formula	system	method	remark	result
isolated slab with 5 metal-atom layers built from bulk ferroelectric Pca21 Hf0.5Zr0.5O2 in the (111) orientation	polar axis along c, alternating Hf and Zr planes, clean surfaces	r2SCAN+rVV10	not checked against measurements	mean Bader charge of the cations in cation layer 1 from the face the polarization points toward 2.64 e; mean Bader charge of the cations in cation layer 2 from the face the polarization points toward 2.67 e; mean Bader charge of the cations in cation layer 3 from the face the polarization points toward 2.67 e; mean Bader charge of the cations in cation layer 4 from the face the polarization points toward 2.68 e; mean Bader charge of the cations in cation layer 5 from the face the polarization points toward 2.64 e
4H-silicon carbide	Mg_Si defect, 4H polytype, charge -2, C3v symmetry, local vibrational mode: the 2nd highest of 4, mostly of atoms other than the defect's Mg, 2-fold degenerate, in a phonon gap	HSE06 at r2SCAN's lattice	its lab check passed, but had no case like this	vibrational frequency in the harmonic approximation 708 cm^-1
gas-phase reaction Zr(NHMe)4 → Zr(NHMe)3 + NHMe	-	a collision-limit estimate on r2SCAN-D4//PBE0-D3(BJ)	not checked against measurements	log10 of an upper bound on the high-pressure rate constant in s⁻¹ at 200 °C -20.2; log10 of an upper bound on the high-pressure rate constant in s⁻¹ at 300 °C -13.4; log10 of an upper bound on the high-pressure rate constant in s⁻¹ at 400 °C -8.6
vacancy on an O site in an W(110)/a-Al2O3/W(110) stack enriched by 6.2 O atoms per square nanometre	in a-Al2O3, 3.8 Å from the outermost atomic plane of the electrode at interface 1, coordinated by 3 Al, 8.8×10¹³ cm⁻²	r2SCAN	one site in one model; only metastable here; unstable Bader basins	electron transfer to the electrode from the defect (QTAIM/Bader), number of electrons 0.87
Σ3 asymmetric tilt grain boundary in face-centred cubic copper that joins an (331) plane to an (5 5 11) plane about the [1-10] tilt axis	-	r2SCAN	this method missed its lab check	grain boundary energy 0.337 J m-2; excess volume per area, ΔV/A 0.10 Å
gallium nitride (GaN)	(In_Ga–V_N) defect complex, spin state with total moment 0 μB for defect charge +3 and 1 μB for defect charge +2	DD-r2SCAN	-	offset ΔQ of the potential energy curve minima for charge states +3 and +2 4.56 amu^½ Å; max. atomic displacement, +3/+2 0.35 Å
the second intermediate in the aqueous cleavage of the Hf-O bond of Hf(OH)3-OHf(OH)3 (a cluster model of HfO2) by HF2⁻	no further explicit waters, etchant at 1 mol/L, a path on which the metal first binds the new group; at this point: with the bond whole and a new group other than water on the metal	B3LYP-D4/C-PCM	-	r(Hf–O_leaving) 2.059 Å
gas-phase dissociative electron attachment e⁻ + Ta(NEt2)2 → Ta(NEt2)⁻ + NEt2	-	r2SCAN-D4//ωB97X-D3(BJ)	not checked against measurements	thermochemical threshold E_th(0 K) 3.63 eV
the (11-26)[1-100] symmetric tilt grain boundary in hcp Re	-	r2SCAN	this method missed its lab check	grain boundary energy 1.586 J m-2; GB excess volume per unit area 0.16 Å
F⁻ + FCO⁺ ion-pair channel of gas-phase COF2 under electron impact	-	PBE0-D3(BJ)//ωB97X-D3(BJ)	not checked against measurements	thermochemical threshold E_th(0 K) 11.40 eV
InGaZnO4 (amorphous, quench rate = 270 K/ps)	Zn atom (with a share of the trapped electrons; neighbours O at 1.95, 1.97 and 2.01 Å; nearest metal Ga at 2.56 Å; 1.66 Å from the defect) at an O vacancy (charge 0; the missing O was bonded to 1 In, 1 Ga and 2 Zn; nearest metals Zn at 1.7 Å, Zn at 1.7 Å, Ga at 1.7 Å, In at 2.4 Å and In at 3.4 Å)	r2SCAN	not checked against measurements; a learned potential made the glass; includes a lasting rearrangement of the glass; with the core hole its sign may differ	initial-state Zn 1s core-level shift (CLS) from the mean Zn binding energy in the defect-free film 0.38 eV; initial-state chemical shift of the Zn 1s XPS binding energy from the same atom's defect-free value 0.05 eV
a-In–Ga–Zn–O with cation ratio In:Ga:Zn = 1:3:2	O atom (bonded to 3 In and 1 Ga; 3.64 Å from the defect) at interstitial H (charge +1; as a hydroxyl; nearest metals Zn at 2.5 Å, In at 2.7 Å, Zn at 2.8 Å, Ga at 3.0 Å and Zn at 3.0 Å)	HSE06 on r2SCAN geometries	such values missed their lab check; a learned potential made the glass; the sign means little, as η is near 1	¹⁷O quadrupole coupling constant (C_Q) -2.70 MHz
*Mo(HF)(NH)F3 → *Mo(NH)F3 + *HF on β-Mo2N(001) (Mo/N-terminated)	-	harmonic transition-state theory on RPBE//rev-vdW-DF2	-	log10(k_f/s⁻¹) at 200 °C 12.5; log10(k_f/s⁻¹) at 300 °C 12.5; log10(k_f/s⁻¹) at 400 °C 12.5; log10 of the reverse rate coefficient in s⁻¹ per surface site at 300 °C, for unit coverages of the reacting species 12.1
H⁻ + CF2Cl⁺ ion-pair channel of gas-phase CHF2Cl under electron impact	-	PBE0-D3(BJ)//ωB97X-D3(BJ)	not checked against measurements	thermochemical threshold E_th(0 K) 12.07 eV
zinc-blende GeSi	vanadium atom occupying a Si lattice site, ordered model, q = -1, spin moment 2 μ_B, without phonon-carrier scattering, n_def = 1×10²⁰ cm⁻³	HSE06 (partly with r2SCAN force constants) + T-matrix and Boltzmann transport	the same calculation in r2SCAN missed its lab check on dopants that give free carriers; leaves out scattering by the defect's spin or reorientation; from a small supercell, whose images affect the defect strongly; the real, disordered material conducts heat much less well	mean phonon-defect scattering rate τ⁻¹ at a frequency of 0.5 THz 0.031 ns⁻¹; mean phonon-defect scattering rate τ⁻¹ at a frequency of 1 THz 0.55 ns⁻¹; mean phonon-defect scattering rate τ⁻¹ at a frequency of 1.5 THz 3.7 ns⁻¹; mean phonon-defect scattering rate τ⁻¹ at a frequency of 2 THz 26 ns⁻¹; mean phonon-defect scattering rate τ⁻¹ at a frequency of 3 THz 140 ns⁻¹; mean phonon-defect scattering rate τ⁻¹ at a frequency of 4 THz 76 ns⁻¹
reaction [InCl2(H2O)4]⁺(aq) ⇌ [InCl2(OH)(H2O)3](aq) + H⁺(aq)	-	ωB97M-V/SMD//B3LYP-D4 with 12 explicit outer waters plus a DLPNO-CCSD(T) correction found without them	the same calculation in ωB97M-V/SMD missed its lab check; the method's mean absolute error on like measurements is 1.9 log units	ionisation constant pKa at 25 °C 7.7
MoCl4 + (CH3)3CNH2 → Mo((CH3)3CNH)Cl3 + HCl (protonolysis, gas phase)	-	ωB97X-D3(BJ)	-	d(Mo-Cl) for the reacting bond of reactant 1 2.22 Å; Mo-Cl Mayer BO (reacting bond, reactant 1) 1.12; Mo partial charge in the first reactant (Hirshfeld scheme) 0.61 e; length of the reacting H–N bond in the second reactant 1.02 Å; H–N Mayer bond order in the second reactant (reacting bond) 0.99
transition state for formation of Rh(SiH3)(CO)4 and H2 from RhH(CO)4 and SiH4 by homogeneous vapor-phase silylation	on the S = 0 spin surface	ωB97X-D3(BJ)	-	d(Rh–H) of the breaking bond 1.67 Å; MBO of the breaking Rh–H bond 0.54; d(H–Si) of the breaking bond 1.65 Å; MBO of the breaking H–Si bond 0.60; r(Rh–Si) for the bond being formed 2.58 Å; Mayer bond order of the forming Rh-Si bond 0.53
adsorbate-free Cu2O(111)	ligand transfer O* + NbF5 → O-NbF4* + F*, which hands F to a top Cu atom (originally bonded to 1 O), cell area 1.24 nm²	transition-state theory on HSE06-D3(BJ)//r2SCAN+rVV10	not checked against measurements; a higher saddle may lie on the way; a ligand has nearly transferred in the adsorbed state; a lower path may exist; a spin crossing wasn't calculated; a surface atom is also pulled from its site; an electron probably moves on adsorption; its electronic state is in doubt; much of the barrier may be the way back from a partly reacted state; other bonds change too; the surface has already gained unpaired spins	common logarithm of the elementary-step rate constant in s⁻¹ at 150 °C, referenced to the adsorbed state 10.9; common logarithm of the elementary-step rate constant in s⁻¹ at 250 °C, referenced to the adsorbed state 11.5; common logarithm of the elementary-step rate constant in s⁻¹ at 350 °C, referenced to the adsorbed state 11.9
sinoite (disilicon dinitride oxide)	(V_Si–H_i) defect complex, charge -2, spin 1/2, about C1 symmetry, nucleus: Si with 1 O at 1.63 Å and 3 N at 1.70 to 1.75 Å, 1.7 Å from the atom with the most spin	PBEsol on HSE06 geometries	the isotropic part lacks core polarization	isotropic part of the ²⁹Si hyperfine tensor 14.0 MHz; axial spin-dipolar term b of the ²⁹Si A-tensor (A∥ = a_iso + 2b) -2.41 MHz
hydrolytic cleavage by H3O⁺(aq) of the Si–N bond in Si(OSiH3)(NH2)2-NHSiH3 (a molecular model of SiO_xN_y)	3 additional explicit H₂O, etchant at 1 mol L⁻¹, associative reaction path	ωB97M-V/SMD//B3LYP-D4	this method missed its lab check; the change with temperature is unreliable; probably overstates the barrier, as another protonated group would leave first; ωB97M-V's Si-N barriers are far below those from measured etch rates	largest free energy barrier at 80 °C measured from the reactants or any preceding minimum 52.6 kJ/mol; log10 of the pseudo-first-order Eyring rate constant per bond in s⁻¹ at 80 °C and 1 mol/L etchant 5.1; largest free energy barrier at 160 °C measured from the reactants or any preceding minimum 56.4 kJ/mol; log10 of the pseudo-first-order Eyring rate constant per bond in s⁻¹ at 160 °C and 1 mol/L etchant 6.2
[Sb(C5H7O2)(OH)2](aq)	seesaw, singlet, ligand bound by 2 carbonyl O; ligand, in any protonation state: acetylacetonate	ωB97M-V/SMD//B3LYP-D4 with no outer waters	-	IAO-derived charge on the antimony atom 1.62 e; intrinsic atomic orbital charge on the acetylacetonate ligand -0.50 e; mean IAO charge of the hydroxo ligands -0.56 e; maximum hydrogen IAO charge 0.395 e
bare (010) surface of NiSi (space group Pnma, b < a and b < c)	Cl atom (bonded to Si; one of 5 alike) of intact adsorbed Si2Cl6, 0.89 nm⁻² coverage	r2SCAN on r2SCAN+rVV10 geometries	the thin slab distorts; the surface is metastable, as it has a lower form; at best metastable, as a reacted form is lower; a charge-transfer final state, so the main line may lie higher	atoms-in-molecules (AIM) charge on Cl with the core vacancy present and its charge counted -0.10 e; screening electrons gained by the adsorbate with the core hole (Bader count, which overstates charge transfer) 0.70
a-In–Ga–Zn–O with cation ratio In:Ga:Zn = 2:1:1	O atom (bonded to 2 In and 2 Zn; 2.80 Å from the defect) at an O vacancy (charge +2; the missing O was bonded to 2 In and 1 Ga; nearest metals In at 2.2 Å, Ga at 2.7 Å, Zn at 2.7 Å, In at 2.7 Å and Zn at 3.0 Å)	LAK on r2SCAN geometries	such values missed their lab check; a learned potential made the glass	¹⁷O quadrupole coupling constant (C_Q) -2.59 MHz